Simulation summary

a mean-field microkinetic model on r2SCAN+rVV10//rev-vdW-DF2 (worse than guessing on published processes) predicts that CoSi thermal ALD (CpCo(CO)2 → SiH4) on Co/Si-terminated CoSi(100) (doses: 10 Pa for 2 s then 100 Pa for 10 s, with 5 s purges) (remark: this model missed its lab check; growth from the precursor alone may be false; the model has no sink for the precursor's carbon, so any that stays limits growth; the slab's lower magnetic state isn't used; no growth of CoSi, with solid SiC favoured; that may be false, as this functional puts deposition too far uphill; not yet steady) has a net Co growth per cycle (400 °C) of 0.00 atoms/nm² and a net Si growth per cycle (400 °C) of 0.0066 atoms/nm².
a mean-field microkinetic model on optB88-vdW//rev-vdW-DF2 (worse than guessing on published processes) gives thermal atomic layer deposition of CoSi2 from sequential pulses of Co(Me-amd)2, SiH4 and H2 on the Si-terminated CoSi2(111) surface (doses: 10 Pa for 2 s then 100 Pa for 10 s then 100 Pa for 10 s, with 5 s purges, Me-amd: N,N'-dimethylacetamidinate) (remark: this model missed its lab check; growth from the precursor alone may be false; the precursor already loosens a ligand as it lands; the model has no sink for the precursor's carbon, so any that stays limits growth; self-limited growth, off the film's composition, with solid C favoured) a net Co growth per cycle (100 °C) of 0.16 atoms/nm² and a net Si growth per cycle (100 °C) of 0.16 atoms/nm².